{"formula": "orthorhombic Hf3ZrTiN5", "sg": "Imm2", "case": "(001)-plane biaxial strain: +0.75%", "xc": "r²SCAN", "average DOS within approximately ±0.2 eV of the Fermi level [states/eV per atom]": 0.330, "elastic strain energy [meV per atom]": 2.067, "avg. in-plane stress (+ = tension) [GPa]": 4.024}
{"formula": "tetragonal V2RuFe", "sg": "P4/mmm", "case": "(100)-plane biaxial strain: +0.8%", "xc": "LAK", "remark": "doubtful", "average DOS within approximately ±0.2 eV of the Fermi level [states/eV per atom]": 0.954, "degree of spin polarisation around EF [%]": 3.90, "maximum site-projected spin moment [Bohr magnetons]": 2.358}
{"formula": "trigonal PtSn2", "sg": "P-3m1", "xc": "LDA", "average DOS within approximately ±0.2 eV of the Fermi level [states/eV per atom]": 0.454, "mean Fermi speed [10⁵ m/s]": 9.498}
{"formula": "orthorhombic ZrNbSi4", "sg": "Amm2", "xc": "SCAN", "average DOS within approximately ±0.2 eV of the Fermi level [states/eV per atom]": 0.407}